Computed values

formula	symmetry	system	method	remark	energy change of the overall reaction per etched atom [eV]
bulk GaF3 crystal	R-3c	etch reaction GaF3(s) + H2O(g) → GaF2(OH)(g) + HF(g)	rev-vdW-DF2//r2SCAN+rVV10	only r2SCAN+rVV10 has a lab check's verdict	2.36
bulk PbF2 crystal	Fm-3m	etch reaction PbF2(s) + 2 PMe3(g) → PbF2(PMe3)2(g)	HSE06-D3(BJ)//r2SCAN+rVV10	only r2SCAN+rVV10 has a lab check's verdict	0.89
LaCl3(10-10)	-	reaction La* + 3 Cl* + DME(g) → La vacancy + LaCl3(DME)(g) (DME = 1,2-dimethoxyethane) at a top La atom (originally bonded to 8 Cl), 1.96 nm² cell	ωB97M-V//r2SCAN+rVV10	not checked against measurements	3.48
ZnF2(110)	-	reaction Zn* + 2 F* + Hacnac(g) → Zn vacancy + ZnF(acnac)(g) + HF(g) (acnac = 4-iminopent-2-en-2-olate) at a top Zn atom (originally bonded to 5 F), 1.65 nm² cell	RPBE//r2SCAN+rVV10	r2SCAN+rVV10 missed its lab check on which materials etch	1.51
CuCl2(001)	-	reaction Cu* + 2 Cl* + 2 Hacnac(g) → Cu vacancy + Cu(acnac)2(g) + 2 HCl(g) (acnac = 4-iminopent-2-en-2-olate) at a top Cu atom (originally bonded to 4 Cl), 1.67 nm² cell	r2SCAN+rVV10	this method missed its lab check on which materials etch; a lower magnetic state may exist	3.01
fluorinated α-Al2O3(0001) with 10.2 F/nm²	-	reaction Al* + 3 F* + 2 CH3CN(g) → Al vacancy + AlF3(CH3CN)2(g) at a top Al atom (originally bonded to 3 F and 3 O), in a rebuilt form of the surface, 1.37 nm² cell	HSE06-D3(BJ)//r2SCAN+rVV10	not checked against measurements; the surface has many rebuilt forms, and lower ones may exist	2.72
bulk MnCl2	R-3m	etch reaction MnCl2(s) + 2 CH3COOH(g) → Mn(CH3COO)2(g) + 2 HCl(g)	HSE06-D3(BJ)//r2SCAN+rVV10	only r2SCAN+rVV10 has a lab check's verdict	2.81